Computed values

DFT (LDA) predicts that tetragonal MgSn3Cd2O6 (space group P4mm) (pressurized to 3 GPa) has a hole effective mass (harmonic mean over directions) of 0.795 m0.

DFT-PBE gives Be2ZnCdO4 (space group Pm) (remark: doubtful) a hole effective mass (harmonic mean over directions) of 1.004 m0.

DFT-PBE predicts that monoclinic ScAlN2 (space group Cm) has a hole effective mass (harmonic mean over directions) of 3.177 m0.

DFT-r2SCAN predicts that defect chalcopyrite cadmium selenogallate (+1.5% (001) biaxial strain) (remark: doubtful) has a hole effective mass (harmonic mean over directions) of 0.395 m0.

DFT-PBE gives monoclinic SiGe5N8 (space group Pm) (+1.6% equibiaxial strain in (001), other strain components zero) (remark: doubtful) a hole effective mass (harmonic mean over directions) of 1.698 m0.

PW91 gives rhombohedral MoSeTe (space group R3m) (+1.5% shear deformation between [1-100] and [0001]) a hole effective mass (harmonic mean over directions) of 1.031 m0.

mBJ predicts that cubic Cd4Te3Se (space group P-43m) (+5.4% shear deformation between [001] and [110]) has a hole effective mass (harmonic mean over directions) of 0.338 m0.

DFT-PBEsol gives orthorhombic HfZr2SiO8 (space group Amm2) (remark: doubtful) a hole effective mass (harmonic mean over directions) of 2.314 m0.

TASK gives orthorhombic TiSiO4 (titanium orthosilicate) (space group Cmmm) a hole effective mass (harmonic mean over directions) of 1.870 m0.

DFT-PBEsol gives monoclinic Si2GeO6 (space group C2) (+0.8% (001) biaxial strain) (remark: doubtful) a hole effective mass (harmonic mean over directions) of 3.208 m0.

DFT-PBEsol gives YScGa2O6 (space group R3) (remark: doubtful) a hole effective mass (harmonic mean over directions) of 2.116 m0.

DFT-PBEsol gives trigonal InGaAl4N6 (space group P3m1) (-0.75% (0001) biaxial strain) a hole effective mass (harmonic mean over directions) of 0.759 m0, a strain energy per atom of 1.685 meV per atom and a mean biaxial stress (tension positive) of -3.051 GPa.

DFT-PBEsol gives rhombohedral AgTaS3 (space group R3c) a hole effective mass (harmonic mean over directions) of 1.029 m0.

rev-vdW-DF2 gives trigonal CdGe2I6 (space group P-3m1) (+3% equibiaxial strain in (0001), other strain components zero) (remark: doubtful) a hole effective mass (harmonic mean over directions) of 0.874 m0.

DFT (LDA) predicts that Mo2Se3Te (space group P-3m1) (P-3m1 order with 24% unlike pairs) (remark: doubtful: the gap is so narrow that the bands may be inverted) has a hole effective mass (harmonic mean over directions) of 1.558 m0.

AM05 predicts that monoclinic Rb12IClBr10 (space group C2/m) (pressurized to 1.5 GPa) (remark: doubtful) has a hole effective mass (harmonic mean over directions) of 1.181 m0.